{"compound": "BaSrMg₂", "space_group": "P4/mmm", "method": "AM05", "calculated band gap [eV]": 0.00}
{"compound": "LiSrAs", "space_group": "P63/mmc", "method": "PBEsol", "remark": "without LO-TO splitting", "maximum zone-center phonon frequency (no LO-TO splitting) [1/cm]": 391}
{"compound": "MoPt₃Cu₂", "space_group": "P4/mmm", "method": "mBEEF", "mean density of states in a window of roughly ±0.2 eV centred on EF [states/eV per atom]": 0.540}
{"compound": "Ca4H6BrCl", "space_group": "C2/m", "system": "+0.75% biaxial strain in the (010) plane", "method": "r2SCAN", "distance from calcium to the furthest atom in its first coordination sphere [Å]": 2.688, "lattice strain Δd/d0 of the (010) planes [%]": -0.464}
{"compound": "Be₃Hg₅S₆Se₂", "space_group": "P3m1", "method": "r2SCAN", "remark": "without LO-TO splitting", "maximum zone-center phonon frequency (no LO-TO splitting) [1/cm]": 637}
{"compound": "RhNiCuAl₃", "space_group": "Amm2", "method": "HSEsol", "calculated band gap [eV]": 0.00}
{"compound": "SrCa4O5", "space_group": "C2/m", "system": "-0.8% biaxial strain in the (001) plane", "method": "PBEsol", "static dielectric constant ε0": 17.0}
{"compound": "Ga₃AlAsP₃", "space_group": "Pmm2", "method": "vdW-DF3-opt2", "atomic volume [Å³ per atom]": 21.1}